Computed values

Crystal, Case, Method, Remark, Result
"F-transfer step from adsorbed BF2 to the Rh(211) surface, BF2* → BF* + F*", -, harmonic transition-state theory on r²SCAN+rVV10//rev-vdW-DF2, the same calculation in rev-vdW-DF2 missed its lab check on barriers; the slab's lower magnetic state isn't used, "200 °C forward rate constant, log10(k/s⁻¹) 4.2; 300 °C forward rate constant, log10(k/s⁻¹) 5.7; 400 °C forward rate constant, log10(k/s⁻¹) 6.7; 300 °C reverse rate constant per site at unit coverages, log10(k/s⁻¹) 4.1"
the reaction C2H4* → 2 CH2* on Ni-terminated δ-Ni2Si(100) (axes b < a < c), -, harmonic transition-state theory on r²SCAN+rVV10//rev-vdW-DF2, the same calculation in rev-vdW-DF2 missed its lab check on barriers, "200 °C forward rate constant, log10(k/s⁻¹) -5.2; 300 °C forward rate constant, log10(k/s⁻¹) -2.2; 400 °C forward rate constant, log10(k/s⁻¹) -0.1; 300 °C reverse rate constant per site at unit coverages, log10(k/s⁻¹) 5.9; common logarithm of the reaction probability per molecule striking the surface from the gas at 300 °C -5.3"
decomposition of adsorbed CHC to adsorbed CH and adsorbed atomic carbon on the Mo(110) surface, -, harmonic transition-state theory on rev-vdW-DF2, this method missed its lab check on barriers, "200 °C forward rate constant, log10(k/s⁻¹) -0.3; 300 °C forward rate constant, log10(k/s⁻¹) 2.1; 400 °C forward rate constant, log10(k/s⁻¹) 3.8; 300 °C reverse rate constant per site at unit coverages, log10(k/s⁻¹) 1.3"
dissociation of adsorbed IrO(acac) into adsorbed IrO and adsorbed acetylacetonate on the (111) surface of Ir, acac: acetylacetonate, harmonic transition-state theory on RPBE//rev-vdW-DF2, DFT didn't follow the whole path; the saddle is mainly another motion than the bond's breaking, "200 °C forward rate constant, log10(k/s⁻¹) 3.4; 300 °C forward rate constant, log10(k/s⁻¹) 5.0; 400 °C forward rate constant, log10(k/s⁻¹) 6.2; 300 °C reverse rate constant per site at unit coverages, log10(k/s⁻¹) 3.8"
SiFI* dissociation to SiI* + F* on the NiSi(111) surface exposing both Ni and Si, -, harmonic transition-state theory on r²SCAN+rVV10//rev-vdW-DF2, the same calculation in rev-vdW-DF2 missed its lab check on barriers; the surface itself rearranges; an adsorbate has partly split, "200 °C forward rate constant, log10(k/s⁻¹) 0.7; 300 °C forward rate constant, log10(k/s⁻¹) 2.7; 400 °C forward rate constant, log10(k/s⁻¹) 4.2"
the reaction SiBr2I* → SiBr2* + I* on Si-terminated Mo3Si(110), -, harmonic transition-state theory on RPBE//rev-vdW-DF2, -, "200 °C forward rate constant, log10(k/s⁻¹) 11.1; 300 °C forward rate constant, log10(k/s⁻¹) 11.3; 400 °C forward rate constant, log10(k/s⁻¹) 11.5; 300 °C reverse rate constant per site at unit coverages, log10(k/s⁻¹) 10.9"
the reaction WOCl4* → WCl4* + O* on W(110), -, harmonic transition-state theory on RPBE//rev-vdW-DF2, it probably has a faster way to split, "200 °C forward rate constant, log10(k/s⁻¹) 11.8; 300 °C forward rate constant, log10(k/s⁻¹) 11.9; 400 °C forward rate constant, log10(k/s⁻¹) 12.0; 300 °C reverse rate constant per site at unit coverages, log10(k/s⁻¹) 3.8; common logarithm of the reaction probability per molecule striking the surface from the gas at 300 °C 0.0"
reaction Ru(dmbd)(CO)3* → Ru(dmbd)(CO)2* + CO* on Ru(0001) precovered with 7.5 O per nm², "1.59 nm² cell, dmbd: 2,3-dimethylbutadiene", harmonic transition-state theory on r²SCAN+rVV10//rev-vdW-DF2, "the same calculation in rev-vdW-DF2 missed its lab check on clean surfaces' barriers; an adsorbed state may be short-lived; may be too fast, as any rise to the separated fragments isn't counted", "200 °C forward rate constant, log10(k/s⁻¹) 10.4; 300 °C forward rate constant, log10(k/s⁻¹) 11.0; 400 °C forward rate constant, log10(k/s⁻¹) 11.4"
reaction Al(acac)(CH3)2* → Al(acac)(CH3)* + CH3* on Al/Rh-terminated RhAl(110), acac: acetylacetonate, harmonic transition-state theory on r²SCAN+rVV10//rev-vdW-DF2, the same calculation in rev-vdW-DF2 missed its lab check on barriers; the saddle has no imaginary mode on a rigid slab; an earlier saddle may be higher, "200 °C forward rate constant, log10(k/s⁻¹) 11.7; 300 °C forward rate constant, log10(k/s⁻¹) 11.8; 400 °C forward rate constant, log10(k/s⁻¹) 11.9; 300 °C reverse rate constant per site at unit coverages, log10(k/s⁻¹) 7.3; common logarithm of the reaction probability per molecule striking the surface from the gas at 300 °C 0.0"
conversion of Ta(CH3CH(CH2)CH3)Cl4 to Ta(CH3C(CH2)CH3)Cl4 + H (all species adsorbed) on the Al termination of Al3Ta(110), -, harmonic transition-state theory on r²SCAN+rVV10//rev-vdW-DF2, "the same calculation in rev-vdW-DF2 missed its lab check on barriers; the barrier may be too low, as DFT didn't follow the whole path", "200 °C forward rate constant, log10(k/s⁻¹) 3.3; 300 °C forward rate constant, log10(k/s⁻¹) 5.0; 400 °C forward rate constant, log10(k/s⁻¹) 6.2; 300 °C reverse rate constant per site at unit coverages, log10(k/s⁻¹) 9.9"
surface reaction SiCl* + H* → HCl* + Si* on the Si-terminated tetragonal MoSi2(112) surface, -, harmonic transition-state theory on RPBE//rev-vdW-DF2, the surface itself rearranges, "log10(k_f/s⁻¹) at 200 °C, per site at unit coverages -1.3; log10(k_f/s⁻¹) at 300 °C, per site at unit coverages 1.3; log10(k_f/s⁻¹) at 400 °C, per site at unit coverages 3.1; 300 °C reverse rate constant per site at unit coverages, log10(k/s⁻¹) 9.5"
Si2H6(ads) → 2 SiH3(ads) on Cu(111), -, harmonic transition-state theory on optB88-vdW//rev-vdW-DF2, the same calculation in rev-vdW-DF2 missed its lab check on barriers; an adsorbate has partly split; it probably has a faster way to split, "200 °C forward rate constant, log10(k/s⁻¹) 12.5; 300 °C forward rate constant, log10(k/s⁻¹) 12.6; 400 °C forward rate constant, log10(k/s⁻¹) 12.7"
the reaction SiHI* → SiH* + I* on Si-terminated C49-TiSi2(021) (axes a < c < b), -, harmonic transition-state theory on rev-vdW-DF2, this method missed its lab check on barriers, "200 °C forward rate constant, log10(k/s⁻¹) 11.6; 300 °C forward rate constant, log10(k/s⁻¹) 11.8; 400 °C forward rate constant, log10(k/s⁻¹) 12.0; 300 °C reverse rate constant per site at unit coverages, log10(k/s⁻¹) 4.8"
"elementary step C2H4* → CH2CH* + H* on NiAl(110) (Al/Ni termination, Al(CH3) precoverage 6.4 nm⁻²)", 0.94 nm² cell, harmonic transition-state theory on r²SCAN+rVV10//rev-vdW-DF2, "the same calculation in rev-vdW-DF2 missed its lab check on clean surfaces' barriers; the layer rearranges into a higher form than its reference, and a lower one may exist; only an estimate, as no saddle converged", "200 °C forward rate constant, log10(k/s⁻¹) -2.0; 300 °C forward rate constant, log10(k/s⁻¹) 0.2; 400 °C forward rate constant, log10(k/s⁻¹) 1.8; 300 °C reverse rate constant per site at unit coverages, log10(k/s⁻¹) 6.1; decadic logarithm of the reactive sticking coefficient at 300 °C in the absence of blocking by the layer -12.5"
SiI2* dissociation to SiI* + I* on the CoSi(100) surface exposing both Co and Si, -, harmonic transition-state theory on r²SCAN+rVV10//rev-vdW-DF2, the same calculation in rev-vdW-DF2 missed its lab check on barriers; the slab's lower magnetic state isn't used, "200 °C forward rate constant, log10(k/s⁻¹) 9.7; 300 °C forward rate constant, log10(k/s⁻¹) 10.2; 400 °C forward rate constant, log10(k/s⁻¹) 10.5; 300 °C reverse rate constant per site at unit coverages, log10(k/s⁻¹) 10.5; common logarithm of the reaction probability per molecule striking the surface from the gas at 300 °C 0.0"
reaction Al(acac)Cl2* → AlCl2* + acac* on Al-terminated θ-CuAl2(001), acac: acetylacetonate, harmonic transition-state theory on r²SCAN+rVV10//rev-vdW-DF2, the same calculation in rev-vdW-DF2 missed its lab check on barriers; an adsorbate has partly split; DFT didn't follow the whole path, "200 °C forward rate constant, log10(k/s⁻¹) 2.9; 300 °C forward rate constant, log10(k/s⁻¹) 4.8; 400 °C forward rate constant, log10(k/s⁻¹) 6.1"